Simulation summary

Formula, Case, Method, Remark, Nuclear quadrupole coupling constant C_Q of ²H [MHz], ηQ
non-crystalline InGaZnO4, "H atom (of a hydroxyl; nearest O at 0.963 and 2.54 Å; its O has In at 2.12 Å (which has 6 O), In at 2.13 Å (6 O)) at interstitial H (charge +1; as a hydroxyl; nearest metals In at 2.6 Å, In at 2.7 Å, Ga at 3.0 Å, Ga at 3.0 Å and Zn at 3.4 Å)", r²SCAN, "such values missed their lab check, which had only other elements; a learned potential made the glass", 0.311, 0.07